First-principles data

Q: What does r2SCAN+U give for Sr2YNi2GaO7 (space group Ima2)?
A: The ΔE_hull is 51 meV atom⁻¹ and the crystal density is 5.51 g cm⁻³.